First-principles data

At the LC-ωPBE-D3(BJ)/SMD//B3LYP-D4 level, the aqueous cleavage of the Ge-Si bond of GeH2-Si on an edge of a ten-atom cage cut from silicon and capped with H, as on a (100) face, with Si elsewhere (a cluster model of SiGe) by OH⁻ (adduct-free direct pathway, 1 M etchant, 3 added explicit waters) (remark: this method missed its lab check; no saddle was found, so a constrained structure stands in for it) shows a Gibbs energy of the first transition state relative to the separated reactants (Ge-O forms, Ge-Si breaks and H transfer, 25 °C) of 124.5 kJ/mol. At the PBEsol ΔSCF on r²SCAN+rVV10 geometries level, an O atom (in C5H7O; bonded to C, and to 3 Ti of the surface) of reacted acetylacetone (enol) (split into C5H7O (on Ti), O (on Ti) and H (on Ti)) on adsorbate-free Ti (0001) facet (adsorption density 0.84 nm⁻²) (remark: its lab check passed, but had no case like this; other products may be lower) shows a core-level O 1s binding energy (from the Fermi level, calibrated to one measured line) of 531.81 eV. At the r²SCAN ΔSCF on r²SCAN+rVV10 geometries level, an O atom (in C4H10AlO3; bonded to O and Al; accepting an H bond from O) of the adsorbed product of the step O-AlEt2* + O3 → O-AlEt(OOOEt)* (earlier: AlEt3 monomer binds at O-H and loses Et as C2H6) on OH-terminated α-cristobalite SiO$_2$(101) bearing 4.9 single Si–OH groups per square nanometer (adsorption density 0.61 nm⁻²) (remark: its lab check passed, but had no case like this; the product may have lower forms) shows a core-level O 1s binding energy (from the vacuum level of the adsorbate-free surface, calibrated to one measured line) of 537.61 eV, a core-level O 1s binding-energy shift (relative to the substrate's own line) of -0.36 eV, an initial-state part of the O 1s shift (relative to the substrate's own line) of 0.29 eV and a final-state (screening) part of the O 1s shift (relative to the substrate's own line) of -0.65 eV. According to harmonic transition-state theory on r²SCAN+rVV10//rev-vdW-DF2, the reaction Rh(cod)(Cp)* → Rh(cod)* + (Cp)* on Rh(211) (cod: 1,5-cyclooctadiene) (remark: the same calculation in rev-vdW-DF2 missed its lab check on barriers; an adsorbate's ring lies on the surface, and has nearly left its metal; the slab's lower magnetic state isn't used) has a log10 of the forward rate constant in s⁻¹ (200 °C) of 10.2, a log10 of the forward rate constant in s⁻¹ (300 °C) of 10.7 and a log10 of the forward rate constant in s⁻¹ (400 °C) of 11.1. At the PBEsol (partly with r²SCAN force constants) + T-matrix and Boltzmann transport level, C on O's site in rutile SnO2 [P42/mnm] (charge -1, 1 unpaired electron, no free-carrier scattering, averaged over directions) (remark: the same calculation in r2SCAN missed its lab check on dopants that give free carriers; the defect's scattering is probably a little low; leaves out scattering by the defect's spin or reorientation) shows a threshold defect concentration (lowering the lattice thermal conductivity at 300 K by 10%) of 9.9e+19 cm⁻³. At the r²SCAN+rVV10 level, t-phase ZrO$_2$ (P42/nmc) anion-doped with Se on 3.12% of the anion sublattice (no external stress, supercell composition Zr$_{32}$O$_{62}$Se$_2$) (remark: this method missed its lab check; the tetragonal cell is distorted, and is tetragonal only on average; the cell is held, and may deform if free) shows a mean static permittivity (at fixed strain) of 49.4, a lowest principal static permittivity (at fixed strain) of 20.9, a middle principal static permittivity (at fixed strain) of 49.5 and a highest principal static permittivity (at fixed strain) of 77.8. According to r²SCAN+rVV10//rev-vdW-DF2, Al(C$_2$H$_5$)$_3$ at Al-terminated TiAl(110) (γ phase) precovered by 17.5 F per nm² (supercell area of 1.37 nm²) (remark: the same calculation in rev-vdW-DF2 missed its lab check on clean surfaces; the surface itself rearranges; the layer has a lower arrangement that the search missed; the search may have missed a lower arrangement of the layer; may include a further rebuilding of the surface; the slab's lower magnetic state isn't used) has an adsorption energy (negative if bound) of -1.07 eV. According to GGA-PBEsol, an uncharged 180° domain wall in an SnS-type monolayer of Sn2STe (Sn and S above, Sn and Te below) (starting from a between-rows wall, a two-wall supercell 6 cells long) (remark: not checked against measurements; the wall may be at a saddle, and functionals differ widely) has a wall energy (negative if stripes are preferred) of 25.99 meV/Å and a peak polar displacement between the walls as a share of the uniform layer's of 0.95. According to HSE06 (partly with r²SCAN force constants) + T-matrix and Boltzmann transport, Mo on Si's site in diamond cubic Si [Fd-3m] (charge -1, 1 unpaired electron, no free-carrier scattering, 1e20 defects/cm³) (remark: the same calculation in r2SCAN missed its lab check on dopants that give free carriers; leaves out scattering by the defect's spin or reorientation; from a small supercell, whose images affect the defect strongly; the force constants are rough) has a lattice thermal conductivity at 300 K (with only the defect's mass change) of 91.5 W/(m K) and a lattice thermal conductivity at 300 K (with only the defect's force-constant change) of 108 W/(m K). At the HSE06 on r²SCAN geometries level, an O atom (bonded to 3 In; 2.62 Å from the defect) at an O vacancy with one H 3.7 Å away (charge +1; as H on metal; the missing O was bonded to 3 In and 1 Zn; the metals nearest to the vacant site are Zn at 1.6 Å, In at 2.1 Å, In at 2.6 Å, Zn at 3.0 Å and In at 3.0 Å) in amorphous In-Ga-Zn oxide (In:Ga:Zn = 5:1:3) (remark: such values missed their lab check; a learned potential made the glass) shows a quadrupole coupling C_Q of ¹⁷O of 4.52 MHz. At the HSE06 on r²SCAN geometries level, a Ga atom (bonded to 4 O; 3.78 Å from the defect) at interstitial H (charge -1; as H on metal; nearest metals In at 1.9 Å, In at 2.0 Å, Ga at 2.7 Å, In at 3.1 Å and Zn at 3.2 Å) in amorphous indium gallium zinc oxide with an atomic ratio of In:Ga:Zn = 2:3:1 (remark: such values missed their lab check; a learned potential made the glass; usually not the lowest form at this charge; includes a lasting rearrangement of the glass; the sign means little, as η is near 1) shows a quadrupole coupling C_Q of ⁷¹Ga of -14.8 MHz. At the PBEsol on HSE06 geometries level, N on O's site next to O on N's site in Si2N2O [Cmc21] (charge -1, spin 1/2, about C1 symmetry, nucleus: N with 3 Si at 1.72 to 1.75 Å, 1.75 Å from the atom with the most spin, the higher in isotropic coupling's size of 2 such) (remark: this charge is never the stable one) shows an isotropic ¹⁴N hyperfine coupling a of 25.0 MHz, an axial ¹⁴N hyperfine coupling b (A∥ = a + 2b) of 3.06 MHz, a quadrupole coupling eQVzz/h of ¹⁴N of -2.00 MHz and a net spin on the atom (in its Voronoi cell) of 0.064 electrons. At the RPBE//rev-vdW-DF2 level, H$_2$ on Mo(321) in the presence of preadsorbed acac (2.4 ligands/nm²) (1.67 nm² cell, acac: acetylacetonate) (remark: the same calculation in rev-vdW-DF2 missed its lab check on clean surfaces; it may split as it lands) shows an adsorption energy (negative if bound) of -0.12 eV. According to ωB97X-V, the first-order saddle point along the gas-phase silylation pathway from MoI$_4$ + SiHCl$_3$ to Mo(SiCl$_3$)I$_3$ + HI (triplet pathway) has a Mo-I distance (breaking bond) of 2.88 Å, a Mo-I Mayer bond order (breaking bond) of 0.76, a H-Si distance (breaking bond) of 1.91 Å, a H-Si Mayer bond order (breaking bond) of 0.19, a Mo-Si distance (forming bond) of 2.68 Å and a Mo-Si Mayer bond order (forming bond) of 0.71. At the HSE06-D3//r²SCAN+rVV10 level, O$_3$ adsorbed on bare tetragonal SrTiO$_3$(001) with SrO termination (molecular adsorption, coverage 0.83 nm⁻²) (remark: the real surface's reconstruction is left out; at best metastable, as a reacted form is lower in r2SCAN+rVV10) shows an adsorption energy (negative if bound) of -1.37 eV. According to HSE, Fe$_{Si}$ in 3C-silicon carbide [F-43m, no. 216] (total spin moment of 3 μB in the +1 charge state and 4 μB in the 0 charge state) has a mass-weighted displacement ΔQ between the charge states (+1/0) of 0.73 amu^½ Å and a largest displacement of an atom between the charge states (+1/0) of 0.05 Å. At the ωB97M-V//ωB97X-D3(BJ) level, the gas-phase oxidative addition WCp2 + Cl2 → WCp2Cl2 shows a Eckart tunneling factor at the highest transition state (100 °C, triplet path) of 1, a Eckart tunneling factor at the highest transition state (200 °C, triplet path) of 1, a Eckart tunneling factor at the highest transition state (300 °C, triplet path) of 1 and a Eckart tunneling factor at the highest transition state (400 °C, triplet path) of 1. At the r²SCAN ΔSCF level, an O atom (bonded to 1 Hf at 2.10 Å and 3 Mo at 2.11 to 2.29 Å; 2.2 Å from the defect's centre; 1.5 Å into the monoclinic HfO2(010) from the electrode's outer plane) at an O vacancy (1.7 Å into the monoclinic HfO2(010) from the electrode's outer plane) in a stack of Mo(110)/m-HfO$_2$(010)/Mo(110) MIM structure with 5.6 added oxygen atoms per nm² (remark: atoms' shifts narrowly missed their lab check; one small model of the interface; the shift's zero is unsure by a few tenths of an eV) shows a core-level O 1s binding-energy shift (relative to the mean line 3 to 5.5 Å from the metal in the monoclinic HfO2(010) without the defect) of -0.29 eV. At the DD-PBE0 + transition-state theory with r²SCAN prefactors level, interstitial H in loosely packed, low-density amorphous InGaZnO$_4$ (5.24 g/cm³) (S1 (168-atom structural model)) (remark: a learned potential made the glass; the activation energy is too high, to judge by measurements) shows a log10 of the defect's diffusivity in cm²/s (at 100 °C, Fermi level at the conduction band minimum, with trapping at charge -1) of -29.4, a log10 of the defect's diffusivity in cm²/s (at 200 °C, Fermi level at the conduction band minimum, with trapping at charge -1) of -23.3, a log10 of the defect's diffusivity in cm²/s (at 300 °C, Fermi level at the conduction band minimum, with trapping at charge -1) of -19.4 and a log10 of the defect's diffusivity in cm²/s (at 400 °C, Fermi level at the conduction band minimum, with trapping at charge -1) of -16.6. At the optB86b-vdW on r²SCAN geometries level, Na diffusion via vacancies in cubic nickel disilicide [Fm-3m, no. 225] (substituting for Si, as a complex with a vacant Si site) (remark: the same calculation in r2SCAN missed its lab check) shows an activation energy of diffusion at a fixed vacancy concentration of 1.24 eV. At the ωB97M-V//ωB97X-D3(BJ) level, the dissociation of gaseous Mn(SiH$_3$)(CO)$_4$⁻ into Mn(SiH$_3$)(CO)$_3$⁻ and CO (remark: not checked against measurements; the double hybrid and the other functionals disagree; far from the other functionals; a ground state's spin is unsure; spin-contaminated) shows a dissociation energy at 0 K of 1.89 eV. At the ωB97M-V/C-PCM//B3LYP-D4 level, the aqueous Ge(OH)$_3$-OGe(OH)$_3$ + HF reaction (Ge–O cleavage, GeO$_2$ cluster model) (no additional explicit waters, 1 M etchant, associative pathway) (remark: this method missed its lab check) shows a Gibbs energy barrier at 25 °C (largest rise from the reactants or any minimum reached first) of 74.0 kJ/mol and a log10 of the Eyring rate per bond in s⁻¹ (25 °C, 1 mol/L of etchant) of -0.2. At the LAK with a full core hole on r²SCAN geometries level, an O atom (neighbours Ga at 1.86 Å (which has 4 O), Ga at 1.87 Å (4 O), Ga at 1.92 Å (4 O); 2.36 Å from the defect) at an O vacancy (charge 0; the missing O was bonded to 3 Ga; nearest metals Ga at 1.6 Å, Ga at 1.8 Å, Ga at 2.1 Å, Ga at 3.1 Å and Ga at 3.3 Å) in amorphous Ga$_2$O$_3$ (remark: such values missed their lab check; a learned potential made the glass) shows a shift of the onset of the O K-edge absorption (relative to the same atom without the defect) of -0.29 eV and a shift of the centroid of the O K-edge absorption (relative to the same atom without the defect) of -0.09 eV. According to r²SCAN, Nb on Hf's site next to Sn on Hf's site in monoclinic HfO2 [P21/c] (charge +1) (remark: such values missed their lab check) has an initial-state O 1s binding-energy shift from the perfect crystal (one atom 3.0 Å from the defect's centre) of 0.65 eV, an initial-state O 1s binding-energy shift from the perfect crystal (one atom 3.1 Å from the defect's centre, the lower in value of 2 sorts there) of 0.31 eV, an initial-state O 1s binding-energy shift from the perfect crystal (one atom 3.1 Å from the defect's centre, the higher in value of 2 sorts there) of 0.41 eV, an initial-state O 1s binding-energy shift from the perfect crystal (one atom 3.3 Å from the defect's centre) of 0.22 eV, an initial-state O 1s binding-energy shift from the perfect crystal (one atom 3.7 Å from the defect's centre) of 0.53 eV and an initial-state O 1s binding-energy shift from the perfect crystal (one atom 3.8 Å from the defect's centre) of 0.28 eV. At the HSE06-D3(BJ)//r²SCAN+rVV10 level, the reaction Sb(CH3)3(g) → Sb(CH3)2* + CH3* (dissociative adsorption; Sb(CH3)2 goes to the Sb atom and CH3 to the In atom) at two bonded surface atoms (bare In and bare Sb) on clean InSb(110) (1.80 nm² cell) (remark: r2SCAN+rVV10 missed its lab check on barriers) shows an activation barrier (from the adsorbed state) of 1.92 eV, a transition-state energy (relative to the separated reactants) of 0.68 eV and a reverse barrier of 1.86 eV. At the transition-state theory on HSE06-D3(BJ)//r²SCAN+rVV10 level, the etch step (*N)2(*NH)SiCl + HF(g) → (*N)(*NH)SiClF + *NH (HF breaking the Si-N back bond (to *N)) on β-Si$_3$N$_4$(0001) with Cl and NH coverages of 6.0 and 6.0 nm⁻² (cell area 1.50 nm²) (remark: r2SCAN+rVV10 missed its lab check on barriers; a higher saddle may lie on the way) shows a log10 of the rate of crossing the barrier in s⁻¹ (from the gas at 1 Torr, per free site, 25 °C) of -26.3, a log10 of the rate of crossing the barrier in s⁻¹ (from the gas at 1 Torr, per free site, 250 °C) of -14.1, a log10 of the rate of crossing the barrier in s⁻¹ (from the gas at 1 Torr, per free site, 600 °C) of -7.5 and a log10 of the rate constant of crossing the barrier in s⁻¹ (from the adsorbed state, 25 °C) of -19.9. According to ωB97M-V//r²SCAN+rVV10, the etch step *InCl + Cl2(g) → *InCl-Cl + Cl (on 1 P), where Cl is shared with In (Cl2 splitting its Cl-Cl bond; once the site has reacted with 1 Cl2) on clean InP(110) (1.47 nm² supercell) (remark: not checked against measurements) has an adsorption energy before reaction (negative if bound) of -0.36 eV and a reaction energy (from the separated reactants to the product) of -2.41 eV. According to r²SCAN+rVV10, MoO$_2$Cl$_2$ on clean TiC(100) (molecular adsorption, coverage 0.82 nm⁻²) has a shortest bond from adsorbate Cl to surface Ti of 2.54 Å, a shortest bond from adsorbate O to surface Ti of 2.00 Å, a shortest bond from adsorbate Mo to surface C of 1.89 Å, a largest change in Mo-Cl bond length on adsorption of 0.225 Å and a largest change in Mo-O bond length on adsorption of 0.116 Å. At the r²SCAN level, the bound vacancy–fluorine pair in cubic palladium [Fm-3m, no. 225] (vacancy creation plus F insertion beside 12 Pd, HF dissociating to supply F and give off H$_2$) (remark: not checked against measurements; run without spin, though r2SCAN would give the crystal moments) shows a solution energy (without zero-point energy) of 2.68 eV and a solution energy (with zero-point energy) of 2.59 eV. At the r²SCAN molecular dynamics level, the recoil ejection of W from the surface of surface obtained by adding 10.6 H atoms per nm² to bare W(110) (one trajectory following a 11.64 eV push of W directly away from the surface along its normal, 10 W-W and 3 W-H bonds holding it, 1.06 Å beneath the uppermost atom, 0.85 nm² cell at 0 K) shows a force pulling the W back (at 16.19 fs) of 3.79 eV/Å, a force pulling the W back (at 31.59 fs) of 3.54 eV/Å, a force pulling the W back (at 48.81 fs) of 3.56 eV/Å, a force pulling the W back (at 70.35 fs) of 3.83 eV/Å, a force pulling the W back (at 94.55 fs) of 2.51 eV/Å and a force pulling the W back (at 125.14 fs) of 1.86 eV/Å. At the transition-state theory on rev-vdW-DF2//r²SCAN+rVV10 level, the reaction W(CO)6 → W(CO)5* + CO* (dissociative adsorption) on Co(0001) surface, no adsorbates or surface termination groups (0.84 nm² supercell) (remark: r2SCAN+rVV10 missed its lab check on barriers; a barrierless path may exist; a higher saddle may lie on the way) shows a log10 of the rate constant of crossing the barrier in s⁻¹ (from the adsorbed state, 100 °C) of -20.1, a log10 of the rate constant of crossing the barrier in s⁻¹ (from the adsorbed state, 200 °C) of -13.0, a log10 of the rate constant of crossing the barrier in s⁻¹ (from the adsorbed state, 300 °C) of -8.3 and a log10 of the rate constant of crossing the barrier in s⁻¹ (from the adsorbed state, 400 °C) of -5.0. According to r²SCAN+rVV10 on r²SCAN geometries, an Ag atom inserted into amorphous Zr$_2$Al$_2$O$_7$ (q = 0, mean over supercells) (remark: not checked against measurements; a learned potential made the glass; charge or spin leaves the guest in some cells) has a barrier to migrate 10 Å from its lowest site of 2.46 eV.